gaseous CuEt, name: ethylcopper
functional: ωB97X-D3(BJ)
center-to-ligand Cu-C separation: 1.916 Å